Computed values

Q: What does r2SCAN+rVV10 give for the point defect Ta_Ni in rhombohedral NiBa3O4 (R-3c, No. 167) (on 1 of 4 sublattice sites)?
A: The net spin moment of the cell is 5 μB and the largest spin moment on one atom is 1.302 μB.

Q: What does r2SCAN+SOC give for the neutral point defect v_Zr (8-fold site) in hexagonal Bi3In3Zr10 (P-62m, No. 189) (relative to the pure elements, supercell of 32 atoms) (remark: doubtful: it includes the strain energy of another functional's geometry)?
A: The formation energy is 1.65 eV.

Task: estimate the OFR2 result for a neutral Sb vacancy in CaScSb (P4/nmm) (24-atom cell, from the pure elements) (remark: doubtful: it includes the strain energy of another functional's geometry).
Answer: formation energy 3.84 eV

Task: estimate the r²SCAN result for monoclinic Au3AgLaLi3 (Cm, No. 8).
Answer: density of states within about 0.4 eV of the Fermi level 0.374 states/eV per atom

Q: What does HSE give for a slab cut parallel to the (110) plane of CuScY (≈12-Å-thick layer with the outermost Cu substituted by Zn, indices in the ordered crystal's lattice basis)?
A: The work function is 3.32 eV.

Task: estimate the r2SCAN+D3(BJ)-ATM result for the hexagonal InTi4MgN2 (11-20) surface (P-6m2, No. 187) (6.1 Å thick).
Answer: work function 3.33 eV

Task: estimate the TPSS result for the neutral point defect Sb_i in cubic Sn3Sb4 (P-43m, No. 215) (28-site supercell, μ_Sb at the Sb-rich limit) (remark: doubtful: it includes the strain energy of another functional's geometry).
Answer: formation energy 1.11 eV

Q: What does TM give for the trigonal PdRhIr (10-11) surface (P-3m1, No. 164) (9.2 Å thick)?
A: The work function is 5.18 eV.

Task: estimate the r²SCAN result for the anti-Ruddlesden-Popper Na4OI2 (1 0 0) surface (11.6 Å thick).
Answer: ionization energy 4.50 eV

Q: What does WC give for InGa4Bi (P6/mmm) (remark: doubtful)?
A: The density of states within about 0.2 eV of the Fermi level is 0.338 states/eV per atom.

Q: What does MACE-MPA-0 (machine-learned potential) give for the (11-20) facet of rhombohedral potassium tantalate (KTaO3) (R-3, No. 148) (5.4 Å thick)?
A: The surface energy is 0.41 J/m2.

Q: What does r²SCAN give for rhombohedral InHgPSe (R3m, No. 160)?
A: The volume is 27.4 Å³/atom.

Task: estimate the HSE result for rhombohedral Co2Mn3Te6 (R-3, No. 148).
Answer: density of states within about 0.4 eV of the Fermi level 0.292 states/eV per atom, spin polarisation near the Fermi level 76.31 % and largest spin moment on one atom 4.470 μB

Task: estimate the GGA-PBEsol result for orthorhombic Pd4InSb3 (Imm2, No. 44).
Answer: volume 19.9 Å³/atom

Task: estimate the r²SCAN result for the monoclinic SnPbSSe (0 1 0) surface (Cm, No. 8) (6.3 Å thick).
Answer: surface energy 0.39 J/m2

Task: estimate the r²SCAN result for Se substituting for P (next to 1 Al and 3 Ga) in Ga6AlP2As5 (Cm) (1 in 6).
Answer: computed widest gap near the Fermi level 1.324 eV and computed gap between filled and empty levels 0.000 eV